DFT results

r2SCAN predicts that NiGe₄ (P3₁21) (remark: doubtful: the average over energy may be far from the value at the Fermi level itself, and can even change the other way) has a density of states within about 0.4 eV of the Fermi energy of 0.364 states/eV per atom. r2SCAN gives InPt₂Zr (P4/mmm) a density of states within about 0.4 eV of the Fermi energy of 0.639 states/eV per atom and a total-energy difference E − E(ordered Fm3̄m) of 153.5 meV atom⁻¹. PBEsol gives GaAlPd₅Ca (Cmmm) a density of states within about 0.4 eV of the Fermi energy of 0.343 states/eV per atom and a total-energy difference E − E(ordered I4mm) of 0.148 meV atom⁻¹. PBEsol gives Ge₅SnSe₄Te₂ (Pmm2) a density of states within about 0.4 eV of the Fermi energy of 0.339 states/eV per atom. r2SCAN predicts that NiAg₉Ta₂ (I4/mmm) (I4/mmm ordering, 56% unlike pairs) (remark: doubtful) has a density of states within about 0.4 eV of the Fermi energy of 0.523 states/eV per atom and a total-energy difference E − E(ordered P4/mmm) of -176.2 meV atom⁻¹. r2SCAN+D3(BJ) gives VNb2Pt2S10 (P-3m1) a density of states within about 0.4 eV of the Fermi energy of 0.366 states/eV per atom, a spin polarization P close to the Fermi level of 34.91 % and a maximum local spin moment of 1.308 μB. LAK gives In4Al2N3As3 (P3m1) a density of states within about 0.4 eV of the Fermi energy of 0.092 states/eV per atom. BEEF-vdW gives CuGeP₂ (Ama2) a density of states within about 0.4 eV of the Fermi energy of 0.333 states/eV per atom.